Computed values

Crystal; Space group; System; Functional; Remark; Result
GaAs; -; carbon–silicon defect pair (C_As–Si_Ga), charge 0, C3v symmetry, local vibrational mode: the 2nd highest of 4, 2-fold degenerate; r2SCAN meta-GGA; -; "harmonic frequency 518 cm⁻¹; harmonic mode frequency ω (64-site supercell, Brillouin zone sampled at one point) 528 cm⁻¹; harmonic wavenumber for ²⁸Si → ³⁰Si isotopic substitution at the Si atom of the defect 518 cm⁻¹; harmonic wavenumber ν̃ with the defect's carbon-12 atom replaced by carbon-13 500 cm⁻¹"
CuAu-I ordered InGaAs2; P-4m2; palladium-on-gallium substitution (Pd_Ga), M_tot = 0 μ_B at q = +1, M_tot = 1 μ_B at q = 0; DD-r2SCAN; -; "E(+/0) - E_VBM 0.10 eV; donor ionization energy (+/0) 0.55 eV"
Mg diffusing along the (10-12)[1-210] STGB of hcp Ru; -; -; r2SCAN meta-GGA; this method missed its lab check; segregation energy relative to the most stable site in bulk Ru (negative = favourable) -0.59 eV
Zn at the (114)[1-10] Σ9 STGB of fcc Rh; -; replacing Rh, 0.82 solute atoms per nm²; PBEsol + Landauer transport; "the same calculation in r2SCAN missed its lab check on pure metals' clean boundaries; may not be converged"; "Δγ_GB (specific resistance change from the clean GB) 0.047 fΩ m²; area-specific resistance 0.466 fΩ m²; mean electron reflectivity 52.3 %; Landauer conductance per unit area 1.123 ×10¹⁵ S/m²"
a-In–Ga–Zn–O with cation ratio In:Ga:Zn = 1:2:1; -; O atom (of those within 4 Å) whose 1s level changes most at interstitial H (charge -1); HSE06 ΔSCF on r2SCAN geometries; "not checked against measurements; a learned potential made the glass; most sites include a lasting rearrangement of the glass; most sites probably have a lower form"; site-to-site variation (1σ) in the O 1s core-level shift across 31 sites 0.46 eV
monoclinic HfO2; P21/c; palladium-on-hafnium substitution (Pd_Hf), charge +1, spin 1/2, about C1 symmetry, nucleus: Hf with 7 O at 2.04 to 2.32 Å, 2.32 Å from the atom with the most spin; HSE06 hybrid DFT; "hardly checked against measurements for such a metal; the isotropic part lacks core polarization"; "¹⁷⁷Hf principal hyperfine coupling constant (smallest in magnitude) -11.0 MHz; principal component of A(¹⁷⁷Hf) with the second-largest magnitude -11.7 MHz; principal component of A(¹⁷⁷Hf) with the largest absolute value -13.2 MHz"
V_O near the amorphous-Al2O3/ZnO(11-20) interface; -; distance to interface 2 = 2.3 Å, in a-Al2O3, Al coordination number 3; TASK; "one site in one model; a nearby site is lower; a lower state of another sort isn't counted; not converged with the cell's size; a lower structure may be missing; the same calculation in HSE06 missed its lab check"; +2/+1 trap level above the ZnO valence band edge 0.93 eV
Al occupying Mo sites at a symmetric tilt boundary in C11b MoSi2 (boundary plane (112), tilt axis [1-10]); -; segregant areal density 1.22 nm^-2; GGA-PBEsol; not checked against measurements; energy of segregation from the same kind of site in bulk MoSi2 to the most stable site (negative if bound) -1.16 eV
hexagonal AlN; P63mc; Fe_Al at the perfect basal screw dislocation, Burgers vector 1/3⟨11-20⟩, line along ⟨11-20⟩, core structure: shuffle set, in the middle of a six-membered ring, one defect per 12.4 Å of line; r2SCAN meta-GGA; -; "nearest-neighbor distance of Fe at the dislocation core, charge state -1 2.03 Å; Löwdin atomic charge of Fe at the dislocation core (defect charge state -1) 1.29 e; local magnetic moment of Fe at the dislocation core, charge state -1 (Hirshfeld partitioning) 3.45 μ_B; distance of the lowest-energy site from the dislocation core centre, charge state -1 1.3 Å; ΔV/V (Voronoi) of its most favorable site in the clean core (q = -1) 3.4 %"
Pca21 HfO2 with N replacing 3.12% of the anions and H replacing 3.12% of the anions; -; σ = 0, Hf32O60N2H2 simulation cell, monodomain, direction 1 = longest axis, direction 3 = +P defined from the fluorite structure; HSE06 hybrid DFT; not checked against measurements; "second-order elastic constant C44 93 GPa; second-order elastic constant C55 89 GPa; second-order elastic constant C66 129 GPa"
gaseous Se(CF3)2; -; name: bis(trifluoromethyl)selenium; binary-encounter-Bethe (BEB) theory on G0W0 levels//ωB97X-D3(BJ); not checked against measurements; "electron-impact ionization rate constant (Maxwellian EEDF, T_e = 2 eV) 1.3e-16 m³/s; electron-impact ionization rate constant (Maxwellian EEDF, T_e = 3 eV) 1.2e-15 m³/s; electron-impact ionization rate constant (Maxwellian EEDF, T_e = 5 eV) 9.6e-15 m³/s; electron-impact ionization rate constant (Maxwellian EEDF, T_e = 10 eV) 6.3e-14 m³/s"
initially clean, unterminated 4H-SiC(11-20) after adsorbing 7.5 nm⁻² of S; -; removal of one surface atom as SiS(g), surface unit cell of 1.07 nm²; RPBE//r2SCAN+rVV10; "not checked against measurements; an upper bound"; lowest removal energy found among the sites, with any ligands supplied by the surface 4.30 eV
α-cristobalite SiO2(101) with 4.9 single Si-OH groups per nm²; -; "reaction O-Zr(NMe2)3* + OH → O-Zr(NMe2)2(OH)* + NMe2 (ligand's substitution by a radical; following O-H* + Zr(NMe2)4 → O-Zr(NMe2)3* + HNMe2; the grafted Zr is bonded to one O and one OH of the surface), surface cell area 1.63 nm²"; rev-vdW-DF2//r2SCAN+rVV10; "not checked against measurements; the starting surface has a lower form"; reaction energy from separated reactants to separated products -1.77 eV
amorphous Ga-Zn mixed oxide with a molar Ga-to-Zn ratio of 1:1; -; "Ga atom (bonded to 4 O; 3.49 Å from the defect) at an O vacancy holding one H (charge +1; as H on metal; the missing O was bonded to 2 Ga and 1 Zn; nearest metals Ga at 1.6 Å, Ga at 2.0 Å, Zn at 2.5 Å, Zn at 3.1 Å and Zn at 3.3 Å)"; HSE06 on r2SCAN geometries; "such values missed their lab check; a learned potential made the glass"; ⁷¹Ga QCC (C_Q) -13.8 MHz
monoclinic ZrO2; P21/c; F on O's site next to Ti on Zr's site, charge -1, spin 1, on the O site with 3 Zr at a mean 2.09 Å, about C1 symmetry, nucleus: O with 3 Zr at 2.12 to 2.20 Å and 1 Ti at 2.29 Å, 2.29 Å from the atom with the most spin; HSE06 hybrid DFT; -; "isotropic ¹⁷O HFCC 1.89 MHz; anisotropic part b of the ¹⁷O hyperfine interaction (A∥ = a_iso + 2b) 0.50 MHz; Voronoi spin population of the atom 0.024 electrons; atomic s spin population ρ_s (PAW sphere) -0.001 electrons; p-projected spin magnetization within the atom's PAW sphere -0.002 electrons"
SiCl4* → SiCl3* + Cl* on Co/Si-terminated CoSi(100) with 1.9 (Cp) per nm² already adsorbed; -; 1.56 nm² surface supercell; rev-vdW-DF2; DFT didn't follow the whole path; "breaking Cl-Si bond distance at the TS 2.17 Å; ν‡ (magnitude of the imaginary frequency, fixed slab) 126 cm⁻¹; net charge on the adsorbate at the saddle point (Bader partitioning) -0.23 e; ZPE difference between transition state and initial state -0.03 eV"